r2SCAN meta-GGA run on rutile TaO₂ in P4₂/mnm, No. 136 finished: density of states within about 0.2 eV of the Fermi level = 0.351 states/eV per atom
SCAN run on ReTaS₃Te in P3m1, No. 156 finished: density of states within about 0.2 eV of the Fermi level = 0.895 states/eV per atom